Within r2SCAN, MgCu2SiS2TeSe (Cm) is found to have a conduction-band effective mass of 0.27 m₀. Within MACE-MPA-0 (machine-learned potential), CaZnIn (P-62m) is found to have a volume of 24.4 A^3/atom.